DFT results

Q: What does PBEsol+SOC give for the CoGaGeRu (110) surface (space group F-43m) (4.2-Å-thick slab)?
A: The D(E) averaged from about 0.2 eV below to about 0.2 eV above EF is 1.265 states/eV per atom, the max. atomic spin moment ms is 0.827 Bohr magnetons and the maximum absolute local orbital moment is 0.104 Bohr magnetons.

Task: estimate the r²SCAN+SOC result for Cu3Pt (space group P6_3/mmc).
Answer: D(E) averaged from about 0.2 eV below to about 0.2 eV above EF 0.353 states/eV per atom

Task: estimate the r²SCAN result for Au substituting for Ir (site 1 of 2) in Hf2Ir2CoNiAl2 (space group P-4m2) (1 in 8) (remark: doubtful).
Answer: lattice parameter a 4.386 Å, c lattice constant 6.242 Å, mean dopant–neighbour distance over the 8 closest atoms 2.737 Å and relative change in mean atomic volume 1.069 %

Q: What does LDA give for the Cu6GeZn5 (001) surface (space group P2/m) (12.7-Å-thick slab)?
A: The D(E) averaged from about 0.2 eV below to about 0.2 eV above EF is 0.289 states/eV per atom.